Simulation summary

r²SCAN+rVV10 run on a-SiO2 with a surface OH coverage of 4.1 per nm², reaction O-H* + HfCp(NMe2)3 → O-Hf(C5H5)(NMe2)2* + HNMe2 (HfCp(NMe2)3 = (cyclopentadienyl)tris(dimethylamido)hafnium) at a full inhibitor layer of bis(dimethylamino)dimethylsilane (bound by SiMe2(NMe2)2 + H* → SiC4H12N* + C2H7N; 2.1 per nm²), less one molecule per cell,, supercell area of 1.45 nm² (remark: one patch of a glass that a learned potential made; the reference layer relaxed to a lower form; the slab has a lower form) finished: Bader net atomic charge of the reacting O at the saddle point = -1.54 e, Bader net atomic charge of the reacting H at the saddle point = 0.58 e, Bader net atomic charge of the reacting Hf at the saddle point = 2.36 e, Bader net atomic charge of the reacting N at the saddle point = -1.24 e